{"formula": "bare h-La₂O₃(0001)", "case": "O atom (bonded to Mo, and to La of the surface; one of 2 alike) of intact adsorbed MoO2Cl2, θ = 0.83 nm⁻²", "xc": "r2SCAN ΔSCF on r2SCAN+rVV10 geometries", "remark": "not checked against measurements", "ΔBE_initial(O 1s) vs. O bonded to Mo in MoO₂Cl₂(g) [eV]": -1.50}